Simulation summary

Calculations on the (100) facet of IrMgRhV in P4mm (outermost layer a half layer of RhIr, subsurface MgV) with r2SCAN yield a tensile surface stress averaged over directions of 1.3 N/m.

With r2SCAN, we obtain for the (100) facet of Cl2Cu2O5Te2 in P-4 (outermost layer a half layer of O, subsurface Cl) a surface energy of 0.35 J/m2.

With r2SCAN+rVV10, we obtain for TlAu3O6 in C2/m a layer electron affinity of 4.80 eV, a layer thickness between outermost nuclei of 1.65 Å, a layer spacing in the crystal of 3.51 Å and a shortest contact between layers of 2.68 Å.

Calculations on the (111) facet of CrO4W in Cmmm (outermost layer 2 O, subsurface CrW) with r2SCAN+U yield a tensile surface stress averaged over directions of 1.0 N/m.